formula, symmetry, case, experimental value, theory, remark, net spin moment [μB per atom]
In2Fe2SbTe3, Imm2, -, -, GGA-PBEsol, -, 0.70
MnSi (manganese silicide), P213, fixed WSi cell, unstrained MnSi (phase not stated): saturation moment per atom 0.2 μB (spontaneous moment), GGA-PBEsol, -, 1.01
Ca2CrO4, I4/mmm, spins ferromagnetic, -, MS1, -, 0.29
UNCl, P4/nmm, -, -, PBEsol+U+D3(BJ), doubtful: it relaxed to a cell whose proportions differ from the given one's by over 8%, 0.67
Cu6Fe2SnS8, P-4m2, "(001) biaxial strain, ε_∥ = +3%, ε_⊥ = 0", -, GGA-PBEsol, not the ground state, 0.32
rutile VO2, P42/mnm, -, -, TPSS, -, 0.33
MoSnSe4, Imm2, -, -, MS0, -, 0.26
HoSCl, Pmmn, -, -, LDA (VWN), -, 1.33